Simulation summary

## SrMg11Al (#12)
DFT (r2SCAN) results
unscreened plasma frequency: 4.42 eV
rms Fermi velocity ⟨v_F²⟩^(1/2): 6.69 ×10⁵ m/s
ρλ: 18.0 ×10⁻¹⁶ Ω m²
minimum plasma energy ħω_p: 4.00 eV
maximum plasma frequency: 5.05 eV
ρλ along the most favorable axis: 14.6 ×10⁻¹⁶ Ω m²

## La5Rh (#12)
DFT (r2SCAN) results
unscreened plasma frequency: 2.08 eV
rms Fermi velocity ⟨v_F²⟩^(1/2): 2.54 ×10⁵ m/s
ρλ: 31.5 ×10⁻¹⁶ Ω m²
minimum plasma energy ħω_p: 1.74 eV
maximum plasma frequency: 2.34 eV
ρλ along the most favorable axis: 25.4 ×10⁻¹⁶ Ω m²

## LaPdHg (P-62m)
DFT (r2SCAN) results
unscreened plasma frequency: 3.42 eV
rms Fermi velocity ⟨v_F²⟩^(1/2): 3.94 ×10⁵ m/s
ρλ: 17.7 ×10⁻¹⁶ Ω m²
minimum plasma energy ħω_p: 2.94 eV
maximum plasma frequency: 4.23 eV
ρλ along the most favorable axis: 11.8 ×10⁻¹⁶ Ω m²

## TiTa5 (#65)
DFT (r2SCAN) results
unscreened plasma frequency: 5.34 eV
rms Fermi velocity ⟨v_F²⟩^(1/2): 3.90 ×10⁵ m/s
ρλ: 7.44 ×10⁻¹⁶ Ω m²
minimum plasma energy ħω_p: 4.83 eV
maximum plasma frequency: 6.14 eV
ρλ along the most favorable axis: 5.67 ×10⁻¹⁶ Ω m²

## La6RhIrPt2 (#146)
DFT (r2SCAN) results
unscreened plasma frequency: 2.10 eV
rms Fermi velocity ⟨v_F²⟩^(1/2): 2.69 ×10⁵ m/s
ρλ: 33.1 ×10⁻¹⁶ Ω m²
minimum plasma energy ħω_p: 2.05 eV
maximum plasma frequency: 2.17 eV
ρλ along the most favorable axis: 32.3 ×10⁻¹⁶ Ω m²

## Sc2AuGa (#225)
DFT (r2SCAN) results
unscreened plasma frequency: 4.46 eV
rms Fermi velocity ⟨v_F²⟩^(1/2): 5.58 ×10⁵ m/s
ρλ: 14.3 ×10⁻¹⁶ Ω m²

## Ti6Sn2O (#139)
DFT (r2SCAN) results
unscreened plasma frequency: 2.00 eV
rms Fermi velocity ⟨v_F²⟩^(1/2): 1.87 ×10⁵ m/s
ρλ: 24.4 ×10⁻¹⁶ Ω m²
minimum plasma energy ħω_p: 1.43 eV
maximum plasma frequency: 2.82 eV
ρλ along the most favorable axis: 12.4 ×10⁻¹⁶ Ω m²

## CeIrGe (Pnma)
DFT (r2SCAN) results
unscreened plasma frequency: 2.42 eV
rms Fermi velocity ⟨v_F²⟩^(1/2): 1.89 ×10⁵ m/s
ρλ: 20.9 ×10⁻¹⁶ Ω m²
minimum plasma energy ħω_p: 2.20 eV
maximum plasma frequency: 2.58 eV
ρλ along the most favorable axis: 19.1 ×10⁻¹⁶ Ω m²

## SrZnGa2 (#62)
DFT (r2SCAN) results
unscreened plasma frequency: 3.00 eV
rms Fermi velocity ⟨v_F²⟩^(1/2): 4.55 ×10⁵ m/s
ρλ: 26.0 ×10⁻¹⁶ Ω m²
minimum plasma energy ħω_p: 2.03 eV
maximum plasma frequency: 4.09 eV
ρλ along the most favorable axis: 14.3 ×10⁻¹⁶ Ω m²

## La2Fe9Al (#65)
DFT (r2SCAN) results
unscreened plasma frequency: 3.01 eV
rms Fermi velocity ⟨v_F²⟩^(1/2): 2.53 ×10⁵ m/s
ρλ: 17.7 ×10⁻¹⁶ Ω m²
minimum plasma energy ħω_p: 2.86 eV
maximum plasma frequency: 3.13 eV
ρλ along the most favorable axis: 15.3 ×10⁻¹⁶ Ω m²

## Sr2Au4Ga3Bi (P-4m2)
DFT (r2SCAN) results
unscreened plasma frequency: 4.81 eV
rms Fermi velocity ⟨v_F²⟩^(1/2): 6.66 ×10⁵ m/s
ρλ: 15.1 ×10⁻¹⁶ Ω m²
minimum plasma energy ħω_p: 3.45 eV
maximum plasma frequency: 5.36 eV
ρλ along the most favorable axis: 11.9 ×10⁻¹⁶ Ω m²

## Y2Co5Ni5 (#47)
DFT (r2SCAN) results
unscreened plasma frequency: 3.84 eV
rms Fermi velocity ⟨v_F²⟩^(1/2): 3.43 ×10⁵ m/s
ρλ: 15.1 ×10⁻¹⁶ Ω m²
minimum plasma energy ħω_p: 3.39 eV
maximum plasma frequency: 4.15 eV
ρλ along the most favorable axis: 12.9 ×10⁻¹⁶ Ω m²

## CaMn6AlGe5 (#8)
DFT (r2SCAN) results
unscreened plasma frequency: 1.84 eV
rms Fermi velocity ⟨v_F²⟩^(1/2): 2.31 ×10⁵ m/s
ρλ: 36.0 ×10⁻¹⁶ Ω m²
minimum plasma energy ħω_p: 1.36 eV
maximum plasma frequency: 2.25 eV
ρλ along the most favorable axis: 23.4 ×10⁻¹⁶ Ω m²

## Cu3Si (#139)
DFT (r2SCAN) results
unscreened plasma frequency: 7.92 eV
rms Fermi velocity ⟨v_F²⟩^(1/2): 9.83 ×10⁵ m/s
ρλ: 8.21 ×10⁻¹⁶ Ω m²
minimum plasma energy ħω_p: 7.88 eV
maximum plasma frequency: 8.00 eV
ρλ along the most favorable axis: 8.08 ×10⁻¹⁶ Ω m²

## BaCeCuS4 (#11)
DFT (r2SCAN) results
unscreened plasma frequency: 2.07 eV
rms Fermi velocity ⟨v_F²⟩^(1/2): 4.59 ×10⁵ m/s
ρλ: 54.0 ×10⁻¹⁶ Ω m²
minimum plasma energy ħω_p: 0.07 eV
maximum plasma frequency: 3.58 eV
ρλ along the most favorable axis: 18.1 ×10⁻¹⁶ Ω m²

## Ca2Rh2Si (#15)
DFT (r2SCAN) results
unscreened plasma frequency: 2.79 eV
rms Fermi velocity ⟨v_F²⟩^(1/2): 3.38 ×10⁵ m/s
ρλ: 23.6 ×10⁻¹⁶ Ω m²
minimum plasma energy ħω_p: 1.71 eV
maximum plasma frequency: 3.78 eV
ρλ along the most favorable axis: 13.9 ×10⁻¹⁶ Ω m²

## YScIr (#189)
DFT (r2SCAN) results
unscreened plasma frequency: 2.63 eV
rms Fermi velocity ⟨v_F²⟩^(1/2): 2.09 ×10⁵ m/s
ρλ: 16.2 ×10⁻¹⁶ Ω m²
minimum plasma energy ħω_p: 2.52 eV
maximum plasma frequency: 2.85 eV
ρλ along the most favorable axis: 14.3 ×10⁻¹⁶ Ω m²

## Sr3Pt4Si2 (C2/m)
DFT (r2SCAN) results
unscreened plasma frequency: 3.13 eV
rms Fermi velocity ⟨v_F²⟩^(1/2): 4.95 ×10⁵ m/s
ρλ: 27.4 ×10⁻¹⁶ Ω m²
minimum plasma energy ħω_p: 1.18 eV
maximum plasma frequency: 4.43 eV
ρλ along the most favorable axis: 14.7 ×10⁻¹⁶ Ω m²

## YTiMnGe2 (#119)
DFT (r2SCAN) results
unscreened plasma frequency: 1.83 eV
rms Fermi velocity ⟨v_F²⟩^(1/2): 2.26 ×10⁵ m/s
ρλ: 37.1 ×10⁻¹⁶ Ω m²
minimum plasma energy ħω_p: 1.14 eV
maximum plasma frequency: 2.09 eV
ρλ along the most favorable axis: 30.5 ×10⁻¹⁶ Ω m²

## MgZr9In2 (#123)
DFT (r2SCAN) results
unscreened plasma frequency: 2.94 eV
rms Fermi velocity ⟨v_F²⟩^(1/2): 2.76 ×10⁵ m/s
ρλ: 16.9 ×10⁻¹⁶ Ω m²
minimum plasma energy ħω_p: 2.93 eV
maximum plasma frequency: 2.95 eV
ρλ along the most favorable axis: 16.7 ×10⁻¹⁶ Ω m²

## CaAu8Sn2 (#71)
DFT (r2SCAN) results
unscreened plasma frequency: 5.38 eV
rms Fermi velocity ⟨v_F²⟩^(1/2): 8.66 ×10⁵ m/s
ρλ: 15.4 ×10⁻¹⁶ Ω m²
minimum plasma energy ħω_p: 4.67 eV
maximum plasma frequency: 6.46 eV
ρλ along the most favorable axis: 11.2 ×10⁻¹⁶ Ω m²

## Sr3PtAg (#65)
DFT (r2SCAN) results
unscreened plasma frequency: 1.86 eV
rms Fermi velocity ⟨v_F²⟩^(1/2): 4.31 ×10⁵ m/s
ρλ: 64.4 ×10⁻¹⁶ Ω m²
minimum plasma energy ħω_p: 1.66 eV
maximum plasma frequency: 2.00 eV
ρλ along the most favorable axis: 56.7 ×10⁻¹⁶ Ω m²

## Hf2Mn4Al3C3 (#15)
DFT (r2SCAN) results
unscreened plasma frequency: 2.12 eV
rms Fermi velocity ⟨v_F²⟩^(1/2): 2.37 ×10⁵ m/s
ρλ: 27.9 ×10⁻¹⁶ Ω m²
minimum plasma energy ħω_p: 1.88 eV
maximum plasma frequency: 2.44 eV
ρλ along the most favorable axis: 21.7 ×10⁻¹⁶ Ω m²

## La2Pd4ZnSi3 (#115)
DFT (r2SCAN) results
unscreened plasma frequency: 4.00 eV
rms Fermi velocity ⟨v_F²⟩^(1/2): 4.99 ×10⁵ m/s
ρλ: 16.2 ×10⁻¹⁶ Ω m²
minimum plasma energy ħω_p: 2.97 eV
maximum plasma frequency: 4.42 eV
ρλ along the most favorable axis: 13.4 ×10⁻¹⁶ Ω m²

## BaAt3 (P21/m)
r2SCAN+rVV10 results
unscreened plasma frequency: 3.58 eV
rms Fermi velocity ⟨v_F²⟩^(1/2): 14.0 ×10⁵ m/s
ρλ: 53.4 ×10⁻¹⁶ Ω m²
minimum plasma energy ħω_p: 0.07 eV
maximum plasma frequency: 6.21 eV
ρλ along the most favorable axis: 17.8 ×10⁻¹⁶ Ω m²

## SrRhPdSn2 (P4/nmm)
DFT (r2SCAN) results
unscreened plasma frequency: 4.30 eV
rms Fermi velocity ⟨v_F²⟩^(1/2): 6.70 ×10⁵ m/s
ρλ: 18.7 ×10⁻¹⁶ Ω m²
minimum plasma energy ħω_p: 3.39 eV
maximum plasma frequency: 4.68 eV
ρλ along the most favorable axis: 15.3 ×10⁻¹⁶ Ω m²

## Sc2Ru3Ga (#166)
DFT (r2SCAN) results
unscreened plasma frequency: 4.08 eV
rms Fermi velocity ⟨v_F²⟩^(1/2): 4.10 ×10⁵ m/s
ρλ: 13.0 ×10⁻¹⁶ Ω m²
minimum plasma energy ħω_p: 3.83 eV
maximum plasma frequency: 4.53 eV
ρλ along the most favorable axis: 12.4 ×10⁻¹⁶ Ω m²

## SrPt3Sn2 (#191)
DFT (r2SCAN) results
unscreened plasma frequency: 5.04 eV
rms Fermi velocity ⟨v_F²⟩^(1/2): 4.87 ×10⁵ m/s
ρλ: 12.1 ×10⁻¹⁶ Ω m²
minimum plasma energy ħω_p: 3.77 eV
maximum plasma frequency: 6.91 eV
ρλ along the most favorable axis: 7.32 ×10⁻¹⁶ Ω m²

## Ag2GaAl4 (#166)
DFT (r2SCAN) results
unscreened plasma frequency: 8.10 eV
rms Fermi velocity ⟨v_F²⟩^(1/2): 10.9 ×10⁵ m/s
ρλ: 8.85 ×10⁻¹⁶ Ω m²
minimum plasma energy ħω_p: 7.01 eV
maximum plasma frequency: 8.60 eV
ρλ along the most favorable axis: 8.02 ×10⁻¹⁶ Ω m²

## ScZr3Fe8 (R3m)
DFT (r2SCAN) results
unscreened plasma frequency: 3.34 eV
rms Fermi velocity ⟨v_F²⟩^(1/2): 3.47 ×10⁵ m/s
ρλ: 16.1 ×10⁻¹⁶ Ω m²
minimum plasma energy ħω_p: 3.20 eV
maximum plasma frequency: 3.41 eV
ρλ along the most favorable axis: 15.5 ×10⁻¹⁶ Ω m²

## Li2AgAl (#216)
DFT (r2SCAN) results
unscreened plasma frequency: 7.81 eV
rms Fermi velocity ⟨v_F²⟩^(1/2): 10.8 ×10⁵ m/s
ρλ: 8.88 ×10⁻¹⁶ Ω m²

## Ca2Zn4AlGe3 (P-4m2)
DFT (r2SCAN) results
unscreened plasma frequency: 4.22 eV
rms Fermi velocity ⟨v_F²⟩^(1/2): 8.72 ×10⁵ m/s
ρλ: 26.6 ×10⁻¹⁶ Ω m²
minimum plasma energy ħω_p: 1.38 eV
maximum plasma frequency: 5.08 eV
ρλ along the most favorable axis: 18.8 ×10⁻¹⁶ Ω m²